{"compound": "C₆H₈FNO₂", "space_group": "P2₁2₁2₁, orthorhombic", "method": "r2SCAN+rVV10", "mean Bader basin volume V_Bader of C [Å3]": 6.9, "mean Bader basin volume V_Bader of H [Å3]": 5.4, "mean Bader basin volume V_Bader of O [Å3]": 13.6, "mean Bader basin volume V_Bader of N [Å3]": 14.2, "mean Bader basin volume V_Bader of F [Å3]": 13.8}
{"compound": "Pd₅In", "space_group": "Cmmm, orthorhombic", "method": "r2SCAN", "mean Bader basin volume V_Bader of Pd [Å3]": 15.8, "mean Bader basin volume V_Bader of In [Å3]": 14.3}
{"compound": "TiRh₂Zn", "space_group": "P4/mmm, tetragonal", "method": "r2SCAN", "mean Bader basin volume V_Bader of Ti [Å3]": 9.0, "mean Bader basin volume V_Bader of Rh [Å3]": 17.5, "mean Bader basin volume V_Bader of Zn [Å3]": 11.1}
{"compound": "ZrH₂I₂Br₂", "space_group": "C2/m, monoclinic", "method": "r2SCAN+rVV10", "mean Bader basin volume V_Bader of Zr [Å3]": 13.7, "mean Bader basin volume V_Bader of H [Å3]": 9.4, "mean Bader basin volume V_Bader of I [Å3]": 44.8, "mean Bader basin volume V_Bader of Br [Å3]": 38.5}
{"compound": "Mn₂ScO₅", "space_group": "Pbam, orthorhombic", "method": "r2SCAN+U", "mean Bader basin volume V_Bader of Mn [Å3]": 7.4, "mean Bader basin volume V_Bader of Sc [Å3]": 8.8, "mean Bader basin volume V_Bader of O [Å3]": 11.6}
{"compound": "Zr₆In₅Al", "space_group": "Immm, orthorhombic", "method": "r2SCAN", "mean Bader basin volume V_Bader of Zr [Å3]": 18.2, "mean Bader basin volume V_Bader of In [Å3]": 25.5, "mean Bader basin volume V_Bader of Al [Å3]": 21.2}
{"compound": "Remeika phase La₃Co₄Sn₁₃", "method": "r2SCAN", "mean Bader basin volume V_Bader of La [Å3]": 22.1, "mean Bader basin volume V_Bader of Co [Å3]": 15.4, "mean Bader basin volume V_Bader of Sn [Å3]": 24.6}
{"compound": "LiZnI₃", "space_group": "P1̄, triclinic", "method": "r2SCAN+rVV10", "mean Bader basin volume V_Bader of Li [Å3]": 4.1, "mean Bader basin volume V_Bader of Zn [Å3]": 15.5, "mean Bader basin volume V_Bader of I [Å3]": 52.3}